First-principles data

compound	system	theory	remark	Ga 1s XPS binding energy shift (initial-state approximation) referenced to the mean of all Ga sites in the defect-free film [eV]	initial-state Ga 1s core-level binding energy shift relative to the same atom in the defect-free structure [eV]
amorphous ternary oxide containing indium and gallium in a mole ratio of 1 to 5	Ga atom (bonded to 5 O; 2.48 Å from the defect) at interstitial H (charge -1; as a hydroxyl; nearest metals Ga at 2.5 Å, Ga at 2.5 Å, Ga at 2.6 Å, Ga at 2.6 Å and Ga at 2.9 Å)	r²SCAN	not checked against measurements; a learned potential made the glass; metals trap two of the electrons, and in HSE06 such forms are almost never as stable as charge +1; includes a lasting rearrangement of the glass; without the cell's charged background, about 0.2 eV higher per unit of positive charge; with the core hole its sign may differ	0.17	-0.04
amorphous Ga2O3	Ga atom (bonded to 4 O; 3.97 Å from the defect) at interstitial H (charge -1; as a hydroxyl; nearest metals Ga at 2.4 Å, Ga at 2.6 Å, Ga at 3.0 Å, Ga at 3.4 Å and Ga at 3.4 Å)	r²SCAN	not checked against measurements; a learned potential made the glass; metals trap two of the electrons; includes a lasting rearrangement of the glass; without the cell's charged background, about 0.2 eV higher per unit of positive charge; with the core hole its sign may differ	0.47	0.23
amorphous ternary oxide containing gallium and zinc in a mole ratio of 1 to 1	Ga atom (bonded to 4 O; 3.78 Å from the defect) at an O vacancy (charge 0; the missing O was bonded to 1 Ga and 3 Zn; nearest metals Zn at 1.5 Å, Zn at 1.6 Å, Zn at 1.9 Å, Ga at 1.9 Å and Zn at 3.7 Å)	r²SCAN	not checked against measurements; a learned potential made the glass; with the core hole its sign may differ	-0.09	0.20